According to r²SCAN, Ti2Sn2S5Se3 (space group Cm, no. 8) has a length of lattice vector a of 12.63 Å, a lattice constant b of 7.464 Å and a cell length c of 7.125 Å.
According to r²SCAN, V5S4 (space group I4/m, no. 87) has an electronic DOS in a window of about ±0.4 eV centered on the Fermi energy of 0.594 states/eV per atom.
At the optPBE-vdW level, the (11-20) Cd4ZnSe2Te3 surface (space group R3m, no. 160) (6.6 Å film) shows an electron affinity (EA) of 4.17 eV.
According to r²SCAN, the (1 0 0) Mn2Pt5Zn surface (space group Pbam, no. 55) (13.6 Å film) has a surface energy of 2.11 J/m2.